DFT results

With PBEsol, we obtain for TiMo3N4 (P2/m) ((001) biaxial strain, ε = +1.6%) a volume of 10 Å³/atom.
With rev-vdW-DF2, we obtain for Ge2BiGaTe5 (P3m1) a volume of 29 Å³/atom.